Simulation summary

According to DFT (PBE), tetragonal CdInTeSe (P4/mmm, no. 123) (+1.5% uniaxial strain along [110]) has a density of states N(E) averaged over approximately EF ± 0.2 eV of 0.224 states/eV per atom and a ⟨vF⟩ of 11.38 10⁵ m/s. At the HSE06@PBE level, 1T-SnSe2 (+2% biaxial strain in the (0001) plane) shows a computed bandgap energy of 0.7 eV. Experimentally, SnSe2 (P-3m1) has a band gap of 1.03 eV (n-type).